First-principles data

PBEsol+SOC gives MnFeGe (manganese iron germanide) in #194 (at 6 GPa) a DOS within ~0.2 eV of E$_F$ of 0.735 states/eV per atom, a largest atomic spin magnetic moment of 2.197 Bohr magnetons and a largest orbital moment magnitude on any atom of 0.017 Bohr magnetons.

TASK predicts that PtTe (platinum telluride) in #166 (+2.25% shear strain between [11-20] and [1-100]) has a DOS within ~0.2 eV of E$_F$ of 0.413 states/eV per atom and a mean carrier speed at the Fermi energy of 8.845 10⁵ m/s.

PBEsol predicts that Cs5CoSeO2 in P4/mmm, no. 123 has a G$_{VRH}$ of 7.84 GPa, a Young's modulus (Voigt–Reuss–Hill average) of 20.94 GPa, an elastic tensor component C$_{11}$ of 36.93 GPa, an elastic tensor component C$_{12}$ of 8.81 GPa, an elastic tensor component C$_{13}$ of 14.45 GPa and an elastic tensor component C$_{33}$ of 44.03 GPa.

r2SCAN predicts that NaLuTe$_2$ (sodium lutetium telluride) in #166 has an elastic tensor component C$_{33}$ of 49.33 GPa, an elastic tensor component C$_{44}$ of 19.61 GPa, a polycrystalline Poisson's ratio ν (Hill average) of 0.231, an isotropic aggregate V$_P$ of 3.203 km s⁻¹, a speed of sound (shear waves, polycrystal) of 1.895 km s⁻¹ and a Debye temperature (elastic) of 199.7 K.

r2SCAN gives CoAuInSb (cobalt gold indium antimonide) in #10 (Pm order with 67% unlike pairs) a DOS within ~0.4 eV of E$_F$ of 0.509 states/eV per atom and a ΔE vs. Pmn21 order of 16.23 meV atom⁻¹.

PBEsol predicts that cubic SrWO$_3$ has a DOS within ~0.4 eV of E$_F$ of 0.328 states/eV per atom.

DD-RSH-CAM predicts that C$_2$N$_2$Te$_3$ in #62 has a calculated band gap of 2.97 eV.

LDA gives Ti$_2$Se$_3$ (titanium selenide) in #11 a calculated band gap of 0.00 eV.

MACE-MPA-0 (machine-learned potential) gives Hf5N4 in I4/m a volume of 12.9 A^3/atom.

MACE-MPA-0 (machine-learned potential) predicts that Cs$_2$InH$_5$ (cesium indium hydride) in #123 has a volume of 22.3 A^3/atom.

r2SCAN predicts that YV2Ru3 in P4/mmm has a lattice parameter a of 3.020 Å, a cell length c of 10.19 Å, a theoretical density of 8.827 g/cm³, an average distance from each atom to its closest neighbor of 2.616 Å, a distance from ruthenium to the closest atom in its first coordination shell of 2.507 Å and a maximum first-shell Ru–neighbour separation r$_{max}$ of 3.020 Å.

PBEsol gives FePtAl2 in P4/mmm a ΔE$_f$ of -0.72 eV atom⁻¹.